First-principles data

When the dissociation of adsorbed H₂O into OH* and H* on Ru(0001) bearing 2.9 trimethylenemethane per nm² (1.02 nm² cell, tmm: trimethylenemethane) is calculated with r2SCAN+rVV10//rev-vdW-DF2 (remark: the same calculation in rev-vdW-DF2 missed its lab check on clean surfaces' barriers; it binds differently on the clean surface), the transition-state energy relative to that on the clean surface, both referenced to the gas phase is 0.14 eV. We ran optB88-vdW//rev-vdW-DF2 on the decomposition of Al(CH₃)₃* to Al(CH₃)₂* + CH₃* on CH₂CHCH₂-covered Al/Co-terminated CoAl(110) at 3.3 CH₂CHCH₂/nm² (slab area 0.91 × 10⁻¹⁴ cm² per cell) (remark: the same calculation in rev-vdW-DF2 missed its lab check on clean surfaces' barriers; only an estimate, as no saddle converged; DFT didn't follow the whole path; the clean surface's value is doubtful) and found that its transition-state energy relative to that on the clean surface, both referenced to the gas phase is 0.75 eV. We ran rev-vdW-DF2 on the cleavage of BH₃* into BH₂* and H* on the (111) face of rhodium predosed with 2.5 Me-amd per square nanometre (1.57 nm² cell, Me-amd: N,N'-dimethylacetamidinate) (remark: this method missed its lab check on clean surfaces' barriers; the clean surface's cell may differ in width) and found that its transition-state energy relative to that on the clean surface, both referenced to the gas phase is 0.03 eV. When the reaction Si2Cl6* → 2 SiCl3* on Si-terminated PtSi(011) (axes b < a < c) precovered with 3.8 PF3 per nm² (1.58 nm² cell) is calculated with optB88-vdW//rev-vdW-DF2 (remark: the same calculation in rev-vdW-DF2 missed its lab check on clean surfaces' barriers; the layer has a lower arrangement that the search missed; the surface itself rearranges; only an estimate, as no saddle converged; the clean surface's value is doubtful; it binds differently on the clean surface), the transition-state energy relative to that on the clean surface, both referenced to the gas phase is 0.38 eV. When the dissociation of adsorbed SiH₂Cl₂ into adsorbed SiH₂Cl and Cl on the I-covered, Si-terminated Mo₃Si(110) surface (5.9 I nm⁻²) (slab area 1.35 × 10⁻¹⁴ cm² per cell) is calculated with RPBE//rev-vdW-DF2 (remark: the saddle has no imaginary mode on a rigid slab; the layer rearranges into a higher form than its reference, and a lower one may exist; DFT didn't follow the whole path; it binds differently on the clean surface), the transition-state energy relative to that on the clean surface, both referenced to the gas phase is 3.52 eV. When the reaction Cu(hfac)(cod)* → Cu(CF3C(O)CC(CF3)O)(cod)* + H* on Al-terminated θ-CuAl2(001) precovered with 21.9 Cu per nm² (1.83 nm² cell, cod: 1,5-cyclooctadiene, hfac: hexafluoroacetylacetonate) is calculated with optB88-vdW//rev-vdW-DF2 (remark: the same calculation in rev-vdW-DF2 missed its lab check on clean surfaces' barriers; the barrier may be far too high, as the path may not begin at the reactant's lowest pose; counts from the reactant's rearranged layer; the top may be too high, as its layer is in a higher form than the reactant's; the layer is metastable; the clean surface was searched harder than the layer; it binds differently on the clean surface), the transition-state energy relative to that on the clean surface, both referenced to the gas phase is 0.62 eV. When the reaction Ni(tmeda)Cl2* → Ni(CH3N(CH2)CH2CH2N(CH3)CH3)Cl2* + H* on Ni/Si-terminated NiSi(111) precovered with 2.6 H per nm² (1.54 nm² cell, tmeda: tetramethylethylenediamine) is calculated with rev-vdW-DF2 (remark: this method missed its lab check on clean surfaces' barriers; only an estimate, as no saddle converged; it binds differently on the clean surface), the transition-state energy relative to that on the clean surface, both referenced to the gas phase is 1.03 eV. We ran r2SCAN+rVV10//rev-vdW-DF2 on H₂* → 2 H* on O-precovered Ir(211) (9.1 O/nm²) (slab area 1.09 × 10⁻¹⁴ cm² per cell) (remark: the same calculation in rev-vdW-DF2 missed its lab check on clean surfaces' barriers; the layer has a lower arrangement that the search missed; the search may have missed a lower arrangement of the layer; the saddle is mainly another motion than the bond's breaking; the clean surface's value is doubtful; the top lies below the separated reactants or products) and found that its transition-state energy relative to that on the clean surface, both referenced to the gas phase is -0.13 eV. When the reaction SiH2I2* → SiHI2* + H* on Si-terminated tetragonal WSi2(112) precovered with 5.6 I per nm² (1.24 nm² cell) is calculated with r2SCAN+rVV10//rev-vdW-DF2 (remark: the same calculation in rev-vdW-DF2 missed its lab check on clean surfaces' barriers; the layer has a lower arrangement that the search missed; the barrier may be too high, as the path starts above the reactants' lowest state; the surface itself rearranges; the layer rearranges into a higher form than its reference, and a lower one may exist; may include a further rebuilding of the surface; a lower path, on which other bonds change too, may exist; it binds differently on the clean surface), the transition-state energy relative to that on the clean surface, both referenced to the gas phase is 2.38 eV. When the reaction Ru(C6H6)(chd)* → Ru(cyclo[CH2CHCHCHCHCH])(C6H6)* + H* on Al-terminated RuAl(100) precovered with 22.3 Ru per nm² (1.61 nm² cell, chd: 1,3-cyclohexadiene) is calculated with rev-vdW-DF2 (remark: this method missed its lab check on clean surfaces' barriers; the barrier may be far too high, as the path may not begin at the reactant's lowest pose; the saddle has no imaginary mode on a rigid slab; the program warned about an electronic state; the search may have missed a lower arrangement of the layer; DFT didn't follow the whole path; it binds differently on the clean surface), the transition-state energy relative to that on the clean surface, both referenced to the gas phase is -5.54 eV. When the reaction MoO2Br2* → MoOBr2* + O* on Mo(110) precovered with 10.7 CO per nm² (1.12 nm² cell) is calculated with RPBE//rev-vdW-DF2 (remark: the saddle has no imaginary mode on a rigid slab; further bonds break past the saddle), the transition-state energy relative to that on the clean surface, both referenced to the gas phase is 5.65 eV. We ran optB88-vdW//rev-vdW-DF2 on the reaction CH3* → CH2* + H* on Al-terminated Al3Ti(110) precovered with 8.6 CH3 per nm² (slab area 1.4 × 10⁻¹⁴ cm² per cell) (remark: the same calculation in rev-vdW-DF2 missed its lab check on clean surfaces' barriers; the layer has a lower arrangement that the search missed; the surface itself rearranges; the layer rearranges into a lower form than its reference; the layer is metastable; only an estimate, as no saddle converged) and found that its transition-state energy relative to that on the clean surface, both referenced to the gas phase is 0.97 eV. We ran RPBE//rev-vdW-DF2 on the dissociation of adsorbed SiH₂I₂ into adsorbed SiH₂I and I on the Si-terminated C54-TiSi₂(111) surface precovered with 1.7 C₆H₆/nm² (slab area 1.82 × 10⁻¹⁴ cm² per cell) (remark: the saddle has no imaginary mode on a rigid slab; the clean surface was searched harder than the layer; the clean surface's value is doubtful; the clean surface's cell may differ in width; the top lies below the separated reactants or products) and found that its transition-state energy relative to that on the clean surface, both referenced to the gas phase is -0.55 eV. When the reaction CoCp(CO)2* → Co(cyclo[CCHCHCHCH])(CO)2* + H* on Co/Si-terminated CoSi(100) precovered with 6.4 Cl per nm² (slab area 1.56 × 10⁻¹⁴ cm² per cell) is calculated with r2SCAN+rVV10//rev-vdW-DF2 (remark: the same calculation in rev-vdW-DF2 missed its lab check on clean surfaces' barriers; the energy of spin polarization is rev-vdW-DF2's; the slab's lower magnetic state isn't used), the transition-state energy relative to that on the clean surface, both referenced to the gas phase is 1.63 eV.